## GaInZnO₄ (space group R3m), germanium replacing zinc (GeZn), ordered model, charge +2, no free-carrier scattering, 1e20 defects/cm³
HSE06 (partly with r2SCAN force constants) + T-matrix and Boltzmann transport results
remark: the same calculation in r2SCAN missed its lab check on dopants that give free carriers; the defect's scattering is probably a little low; the real, disordered material conducts heat much less well
mean phonon scattering rate at 0.5 THz due solely to defect-induced IFC changes: 0.024 ns⁻¹
mean phonon scattering rate at 1 THz due solely to defect-induced IFC changes: 0.58 ns⁻¹

## 4H-SiC, gadolinium replacing carbon (GdC), 4H polytype, quasi-cubic (k) C site, charge +2, 1 unpaired electron, Gd relaxed off the site, no free-carrier scattering, 1e20 defects/cm³
PBEsol (partly with r2SCAN force constants) + T-matrix and Boltzmann transport results
remark: the same calculation in r2SCAN missed its lab check on dopants that give free carriers; the defect's scattering is probably a little low; leaves out scattering by the defect's spin or reorientation; from a small supercell, whose images affect the defect strongly; rough, as its distortion may be an artifact of one k-point
mean phonon scattering rate at 2 THz due solely to defect-induced IFC changes: 1.3 ns⁻¹
mean phonon scattering rate at 3 THz due solely to defect-induced IFC changes: 19 ns⁻¹
mean phonon scattering rate at 4 THz due solely to defect-induced IFC changes: 270 ns⁻¹
mean phonon scattering rate at 6 THz due solely to defect-induced IFC changes: 110 ns⁻¹
mean phonon scattering rate at 8 THz due solely to defect-induced IFC changes: 220 ns⁻¹
mean phonon scattering rate at 12 THz due solely to defect-induced IFC changes: 240 ns⁻¹